* AlNi4As3 (space group P-6m2, hexagonal): PBEsol+DMFT largest lasting moment of a d shell in the paramagnet 0.073 μB, largest instantaneous moment of a d shell 1.012 μB, mass enhancement of the quasiparticles 1.219
* BiVTe (space group Pmn21, orthorhombic): SevenNet-0 (machine-learned potential) (remark: not the ground state) shear modulus (Hill average) 17.65 GPa, Young's modulus (Hill average) 47.10 GPa, Poisson's ratio (Hill average) 0.334, longitudinal speed of sound in a polycrystal 2.902 km/s, transverse speed of sound in a polycrystal 1.448 km/s, elastic Debye temperature 164.4 K